First-principles data

Task: estimate the HSE06 result for O on C's site next to O on C's site in 4H-SiC [P63mc].
Answer: binding energy for E_F at midgap (isolated defects minus complex) 0.29 eV, binding energy for E_F at the CBM (isolated defects minus complex) 1.40 eV and binding energy for neutral pair from neutral constituents (isolated defects minus complex) 1.33 eV

Task: estimate the DD-RSH-CAM result for Li incorporated on the Sr sublattice in S5SeSr6 [C2/m] (8j site at (0.25, 0.33, 0.75)) (remark: further charges may be stable).
Answer: (−/3+) defect level above the top of the valence band 0.92 eV and (−/3+) defect level below the bottom of the conduction band 3.23 eV

Q: What does r2SCAN give for Ge2Ir2Sr (101) [I4/mmm] (outermost layer Ge, subsurface Ir)?
A: The workfunction is 4.28 eV.

Q: What does HSE06 give for antisite N on the O sublattice in N2OZr2 [P1] (Wyckoff position 1a (0.29, 0.3, 0.82)) (remark: further charges may be stable)?
A: The (−/0) defect level above the top of the valence band is 0.08 eV and the (−/0) defect level below the bottom of the conduction band is 2.57 eV.

Q: What does HSE06 give for Sb_i migration in cadmium telluride (+3 charge state) (remark: this method missed its lab check)?
A: The energy barrier for migration in three dimensions is 0.57 eV.

Q: What does r2SCAN give for the (100) surface of Mo3Pd2N [P4132] (ending in half a plane of MoN over Pd)?
A: The workfunction is 4.33 eV.

Task: estimate the DD-RSH-CAM result for Li incorporated on the Zn sublattice in O9V2Zn4 [P21] (Wyckoff position 2a (0.26, 0.38, 0.74)).
Answer: (0/+) defect level above the top of the valence band 1.32 eV, (0/+) defect level below the bottom of the conduction band 4.33 eV, (−/0) defect level above the top of the valence band 1.96 eV and (−/0) defect level below the bottom of the conduction band 3.69 eV

Q: What does r2SCAN give for orthorhombic Al6Mn (111) (outermost layer Al, subsurface Al and Al)?
A: The Mn magnetic moment (topmost sites, within atomic spheres) is 2.77 μB.

Q: What does HSE06 give for Cl on O's site in K2SrP4O12 [I-4] (site 8g at 0.11 0.69 0.04)?
A: The (−/+) defect level above the top of the valence band is 4.47 eV and the (−/+) defect level below the bottom of the conduction band is 3.17 eV.

Q: What does r²SCAN with HSE06 band edges give for Er on a lattice site in silicon (growth conditions giving the lowest defect formation energy)?
A: The ΔH_f (E_F = E_VBM + E_g/2) is 4.06 eV.

Q: What does HSE06 give for Be2CuGaS4 (110) [I-42m] (outermost layer CuGaS2, subsurface Be2S2, from the bulk band edges)?
A: The ionization potential (IP) is 6.13 eV.

Q: What does HSE06 give for the (041) surface of Cs2LiVO4 [Cmc21] (ending in Cs over CsO, O and V, from the bulk band edges)?
A: The ionization potential (IP) is 4.97 eV.